{"formula": "pristine Mo(110)", "case": "surface Mo atom (bonded to 10 Mo, and to C and O of the adsorbate; 0.1 Å above the adsorbate-free surface's top heavy atom; one of 2 alike) beside intact adsorbed CO, adsorption density 0.89 nm⁻²", "xc": "PBEsol ΔSCF on r2SCAN+rVV10 geometries", "core-level Mo 3d5/2 binding energy (from the Fermi level, calibrated to one measured line) [eV]": 227.80, "core-level Mo 3d5/2 binding-energy shift (relative to the substrate's own line) [eV]": -0.09}
{"formula": "amorphous SiO2 with a surface OH density of 4.1 nm⁻²", "case": "Mo atom (bonded to O and 4 Cl, and to O of the surface) of intact adsorbed MoOCl4, adsorption density 0.69 nm⁻²", "xc": "PBEsol ΔSCF on r2SCAN+rVV10 geometries", "remark": "its lab check passed, but had no case like this; one small patch, and a learned potential made the glass; the surface is metastable, as it has a lower form; its calibration, in a metal, may not carry over; less sure, as electrons probably drifted into a level that the hole pulls down; functionals disagree widely; less sure for a transition metal in a compound", "core-level Mo 3d5/2 binding energy (from the vacuum level of the adsorbate-free surface, calibrated to one measured line) [eV]": 238.58}
{"formula": "clean m-ZrO2(-111)", "case": "Mo atom (bonded to 6 C) of intact adsorbed Mo(CO)6, adsorption density 0.75 nm⁻²", "xc": "PBEsol ΔSCF on r2SCAN+rVV10 geometries", "remark": "its lab check passed, but had no case like this; its calibration, in a metal, may not carry over; less sure for a transition metal in a compound", "core-level Mo 3d5/2 binding energy (from the vacuum level of the adsorbate-free surface, calibrated to one measured line) [eV]": 233.01}
{"formula": "monoclinic HfO2(010) between Mo(110) electrodes", "case": "Mo atom (bonded to 10 Mo at 2.59 to 3.26 Å and 2 Hf at 2.96 to 3.55 Å; in the electrode's outer plane) in a stack", "xc": "LAK ΔSCF on r2SCAN geometries", "remark": "atoms' shifts narrowly missed their lab check; one small model of the interface", "core-level Mo 3d5/2 binding energy (from the Fermi level, calibrated to one measured line) [eV]": 227.83, "core-level Mo 3d binding-energy shift (relative to the mean line inside the electrode) [eV]": -0.35}
{"formula": "pristine NiAl (110) facet", "case": "Mo atom (bonded to 5 Cl, and to Ni of the surface) of intact adsorbed MoCl5, adsorption density 1.08 nm⁻²", "xc": "RPBE ΔSCF on r2SCAN+rVV10 geometries", "remark": "its lab check passed, but had no case like this; may be in another magnetic state; its calibration, in a metal, may not carry over; about the mean of a spin-split line; less sure for a transition metal in a compound", "core-level Mo 3d5/2 binding energy (from the Fermi level, calibrated to one measured line) [eV]": 227.96}
{"formula": "beta-Mo2N (001) (clean surface)", "xc": "r2SCAN ΔSCF on r2SCAN+rVV10 geometries", "remark": "its lab check passed, but had no case like this; its calibration, in a metal, may not carry over", "core-level Mo 3d5/2 binding energy (interior line, in the bulk, from the Fermi level, calibrated to one measured line) [eV]": 228.32}